orthorhombic Rh5GaS8 (F222), point defect Ga(Rh)^{0} (6-fold site), 28-atom cell; rev-vdW-DF2; mean density of states in a window of roughly ±0.4 eV centred on E_F: 0.443 states/eV per atom
VTaO4 (P21/c); OFR2; mean density of states in a window of roughly ±0.4 eV centred on E_F: 0.232 states/eV per atom; spin polarisation of the electronic states near the Fermi level: 98.57 %; maximum local spin moment: 1.808 μB
rhombohedral tantalum disulfide (R-3m), point defect Zn(Ta), 25% Zn; optB88-vdW; mean density of states in a window of roughly ±0.4 eV centred on E_F: 0.580 states/eV per atom
rhombohedral ordered Hf0.5Zr0.25Ti0.25N (R-3m), point defect W(Hf), 1 in 8; r²SCAN+D3(BJ)-ATM; mean density of states in a window of roughly ±0.4 eV centred on E_F: 0.336 states/eV per atom
rhombohedral CaPd4In2Sn (R-3m); hybrid DFT (HSE06); mean density of states in a window of roughly ±0.4 eV centred on E_F: 0.279 states/eV per atom
monoclinic Sr3Zn8Ga3 (C2/m), point defect V(Ga)^{0} (4-fold site), 28-atom cell; DFT (r2SCAN); mean density of states in a window of roughly ±0.4 eV centred on E_F: 0.406 states/eV per atom
trigonal Ca3PdIn3Ge2 (P31m), point defect Si(Ge), 1 in 6; r²SCAN+SOC (remark: doubtful: the k-mesh, or the interpolation on it, may be too coarse); mean density of states in a window of roughly ±0.4 eV centred on E_F: 0.310 states/eV per atom
tetragonal Mg3Y4Ir (P4/mmm); rev-vdW-DF2; mean density of states in a window of roughly ±0.4 eV centred on E_F: 0.828 states/eV per atom
Pd4Au4Bi (C2/m); DFT (r2SCAN); mean density of states in a window of roughly ±0.4 eV centred on E_F: 0.371 states/eV per atom
tetragonal ordered LaIr2Sn1.5Ge0.5 (P-4m2), point defect V(Ir)^{0} (site 3 of 3), 30-atom cell; DFT (r2SCAN); mean density of states in a window of roughly ±0.4 eV centred on E_F: 0.509 states/eV per atom
Ca3YNi8 (Cm), neutral Ca-on-Ni antisite (site 2 of 4), 36-atom cell; HSEsol; mean density of states in a window of roughly ±0.4 eV centred on E_F: 0.466 states/eV per atom
1T'-tantalum ditelluride (C2/m), point defect La(Ta) (site 1 of 2), 1 in 9; TM; mean density of states in a window of roughly ±0.4 eV centred on E_F: 0.518 states/eV per atom
cubic Pd7Ag (Fm-3m), point defect V(Pd)^{0} (next to 2 Ag and 10 Pd), 32-atom cell; DFT (PBEsol); mean density of states in a window of roughly ±0.4 eV centred on E_F: 1.375 states/eV per atom
orthorhombic ZrTi2N (Cmmm), point defect Sn(Ti), 1 in 18; r²SCAN+D3(BJ)-ATM+SOC; mean density of states in a window of roughly ±0.4 eV centred on E_F: 0.594 states/eV per atom
LaIn2Sn (P4/mmm); hybrid DFT (HSE06); mean density of states in a window of roughly ±0.4 eV centred on E_F: 0.421 states/eV per atom
tetragonal LaCu2Zn4 (I4/mmm); hybrid DFT (HSE06); mean density of states in a window of roughly ±0.4 eV centred on E_F: 0.268 states/eV per atom
triclinic Sn2Si6C2Ge5P (P1), close pair; hybrid DFT (HSE06); mean density of states in a window of roughly ±0.4 eV centred on E_F: 0.116 states/eV per atom
hexagonal HfAuAl (P-6m2), point defect Al(Au)^{0}, 36-atom cell; hybrid DFT (HSE06); mean density of states in a window of roughly ±0.4 eV centred on E_F: 0.354 states/eV per atom
Ta6S11Br (P31m), middle pair; rVV10; mean density of states in a window of roughly ±0.4 eV centred on E_F: 0.552 states/eV per atom
trigonal PtSSe (P3m1), point defect Se(i)^{0}, 36-atom cell; DFT-LDA; mean density of states in a window of roughly ±0.4 eV centred on E_F: 0.210 states/eV per atom
orthorhombic ordered Ge1.5Si1.5C2 (Imm2), point defect In(Ge) (site 1 of 3), 1 in 15; DFT (r2SCAN); mean density of states in a window of roughly ±0.4 eV centred on E_F: 0.110 states/eV per atom
tetragonal CaMnFeSi2 (I-4m2); DFT (r2SCAN); mean density of states in a window of roughly ±0.4 eV centred on E_F: 0.469 states/eV per atom; spin polarisation of the electronic states near the Fermi level: -14.63 %; maximum local spin moment: 2.698 μB
Ba2AuIn4Ge3 (P-4m2); hybrid DFT (HSE06); mean density of states in a window of roughly ±0.4 eV centred on E_F: 0.315 states/eV per atom
monoclinic W4Mo2C3 (Cm), point defect V(C)^{0} (site 1 of 2), 27-atom cell; HSE12s; mean density of states in a window of roughly ±0.4 eV centred on E_F: 0.426 states/eV per atom